First-principles data

1. NbSbF10 in P-1, Sb-121 Mossbauer data: r2SCAN+rVV10 isomer shift at Sb nuclei (InSb standard) 9.87 mm/s, Sb quadrupole coupling constant 4.11 mm/s, electric field gradient Vzz at Sb -9.38 ×10²¹ V/m², (Vxx − Vyy)/Vzz at the Sb site 0.73
2. MgCoIn4 in Pmma: r2SCAN V/N 21.2 Å³/atom